* Hf1 O4 W1 (P4/nmm), (100) facet, thickness t = 3.5 Å: r2SCAN surface energy σ 1.09 J/m^2
* Ti4Ru5Sn (P4/mmm), (110) surface, 8.7 Å film: r2SCAN+D3(BJ)-ATM (remark: doubtful: it includes the strain energy of another functional's geometry) surface energy σ 2.58 J/m^2
* La3Mn2N5 (Immm), (010) surface, 7.5 Å film: r2SCAN (remark: not the ground state) surface energy σ 1.25 J/m^2
* Cr4Ru (I4/m), (100) surface, 12.8 Å film: HSE12s (remark: doubtful: it includes the strain energy of another functional's geometry) surface energy σ 3.35 J/m^2
* YZrN2 (R-3m), (11-20) surface, 13.2 Å film: PBEsol surface energy σ 2.63 J/m^2
* Ti2AgAl3 (P3m1), (11-20) surface, 8.7 Å film: EAM (force field) surface energy σ 1.20 J/m^2
* Ga5 N2 P2 Sb1 (R3m), (11-20) facet, thickness t = 7.3 Å: PET-MAD-S 1.6 (machine-learned potential) surface energy σ 0.33 J/m^2
* pyrite-type SiN2, (110) facet, thickness t = 7.9 Å: HSE06 surface energy σ 4.84 J/m^2
* Be1 Se1 Te3 Zn3 (Cm), (010) facet, thickness t = 10.3 Å: HSE06 surface energy σ 0.23 J/m^2
* Mn1 Mo2 V6 (C2/m), (010) facet, thickness t = 8.5 Å: r2SCAN surface energy σ 2.82 J/m^2
* Pt3Sb2 (Ibam), (110) surface, 22.3 Å film: r2SCAN surface energy σ 1.38 J/m^2
* ZrPt7Si2 (I4/mmm), (100) surface, 7.9 Å film: r2SCAN surface energy σ 2.03 J/m^2
* C4 Hf1 Mo1 Ta2 (C2/m), (010) facet, thickness t = 6.3 Å: r2SCAN surface energy σ 3.25 J/m^2
* Fe2 Pd1 Pt1 (P4/mmm), (110) facet, thickness t = 5.7 Å: r2SCAN (remark: doubtful: it includes the strain energy of another functional's geometry) surface energy σ 2.09 J/m^2
* NaBTiO4 (I-4), (100) surface, 4.9 Å film: r2SCAN surface energy σ 0.55 J/m^2
* TaRhSi (Pnma), (100) surface, 9.5 Å film: BEEF-vdW (remark: doubtful: it includes the strain energy of another functional's geometry) surface energy σ 3.06 J/m^2
* Au2 In1 La3 Mg3 (P-62m), (10-10) facet, thickness t = 13.1 Å: MACE-MPA-0 (machine-learned potential) surface energy σ 0.84 J/m^2
* K4OBr2 (I4/mmm), (100) surface, 10.2 Å film: PBEsol surface energy σ 0.18 J/m^2
* As1 Cu1 In2 S2 (I-4m2), (100) facet, thickness t = 10.2 Å: PBEsol surface energy σ 0.52 J/m^2
* Nb1 Sc2 Si2 (P4/mbm), (101) facet, thickness t = 13.0 Å: optPBE-vdW (remark: doubtful: it includes the strain energy of another functional's geometry) surface energy σ 2.01 J/m^2
* CoPtPdNi (I-4m2), (100) surface, 7.5 Å film: PET-OMat-S (machine-learned potential) surface energy σ 1.92 J/m^2
* Br4 Ca1 Rb2 (C2/m), (110) facet, thickness t = 8.2 Å: LDA (remark: doubtful: it includes the strain energy of another functional's geometry) surface energy σ 0.25 J/m^2
* SrMgPtGa2 (Imm2), (100) surface, 4.4 Å film: rev-vdW-DF2 (remark: doubtful: it includes the strain energy of another functional's geometry) surface energy σ 0.91 J/m^2
* CoCu3Al5 (I-4m2), (100) surface, 6.0 Å film: PET-OMat-S (machine-learned potential) surface energy σ 0.87 J/m^2
* VNiGa (P-6m2), (11-20) surface, 8.1 Å film: MACE-MPA-0 (machine-learned potential) surface energy σ 1.81 J/m^2
* Cu1 La1 Rh1 Zn1 (R3m), (11-20) facet, thickness t = 4.3 Å: MS-PBEl (remark: doubtful: it includes the strain energy of another functional's geometry) surface energy σ 1.18 J/m^2
* Co1 Ge1 Zr2 (P21/m), (001) facet, thickness t = 13.7 Å: SOGGA (remark: doubtful: it includes the strain energy of another functional's geometry) surface energy σ 1.98 J/m^2
* BaSrSi (Pnma), (100) surface, 16.8 Å film: HSE06 surface energy σ 0.51 J/m^2
* Au1 Pd2 Pt1 (C2/m), (11-20) facet, thickness t = 6.9 Å: PET-OMat-S (machine-learned potential) surface energy σ 1.47 J/m^2
* Ga2 La1 Y1 (P4/mmm), (110) facet, thickness t = 15.3 Å: HSE06 (remark: doubtful: it includes the strain energy of another functional's geometry) surface energy σ 0.99 J/m^2
* Mo1 Ta1 W2 (P4mm), (110) facet, thickness t = 4.5 Å: WC (remark: doubtful: it includes the strain energy of another functional's geometry) surface energy σ 3.30 J/m^2
* SrV2O6 (C2/c), (001) surface, 8.4 Å film: HSE06 (remark: doubtful: it includes the strain energy of another functional's geometry) surface energy σ 0.42 J/m^2